Calculated properties

PBE0-D3(BJ)//ωB97X-D3(BJ) run on dipolar dissociation (DD) channel e⁻ + OsI3 → I⁻ + [OsI2]⁺ + e⁻ (gas phase) (remark: not checked against measurements) finished: thermochemical onset at 0 K = 7.69 eV
B2GP-PLYP-D3(BJ)//ωB97X-D3(BJ) run on gas-phase ion-pair formation e⁻ + SiCpH3 → SiCpH2⁺ + H⁻ + e⁻ (remark: not checked against measurements) finished: thermochemical onset at 0 K = 9.37 eV